DFT results

| Crystal | Symmetry | Method | Remark | Mixing energy relative to CuAlO₂ and CuAlS₂ in the R3̄m structure [meV per atom] |
|---|---|---|---|---|
| Cu₂Al₂S₃O | Pm | DFT-PBEsol | doubtful: the cell and its end members may not have kept one structure | 87.76 |